{"formula": "HgZr2N", "sg": "P6_3/mmc, No. 194", "xc": "phonons alone in r²SCAN, at 300 K", "electron mean free path λ at room temperature (r2SCAN) [nm]": 8.2}
{"formula": "SnAlZnLi5", "sg": "R3m, No. 160", "xc": "r2SCAN", "cell volume per atom [Å3/atom]": 16.2}
{"formula": "TlRb2IBr2", "sg": "P-3m1, No. 164", "xc": "r2SCAN", "total magnetic moment per atom [μB/atom]": 0.00}
{"formula": "CsZnAuCl4", "sg": "C2", "xc": "HSE06, on the structure from r²SCAN+rVV10, of the electrons alone, at long wavelengths", "Δn (HSE06)": 0.101, "refractive index n (HSE06)": 1.660}
{"formula": "AcNaS2", "sg": "R-3m, No. 166", "xc": "HSE06", "cell volume per atom [Å3/atom]": 27.4}
{"formula": "In2BaO4", "sg": "Fd-3m, No. 227", "xc": "r2SCAN", "total magnetic moment per atom [μB/atom]": 0.00}
{"formula": "AlTlO2", "sg": "R-3c, No. 167", "xc": "r2SCAN", "formation energy per atom [eV atom⁻¹]": -2.33}
{"formula": "In2Cd2Ba", "sg": "I4/mmm, No. 139", "xc": "r2SCAN", "width of the hyperbolic energy window [eV]": 0.00, "CIELAB chroma": 4, "perceptual lightness L*": 79, "a* (redness/greenness)": 4, "CIELAB b*": -2, "smallest principal plasma frequency ħω_p [eV]": 4.60}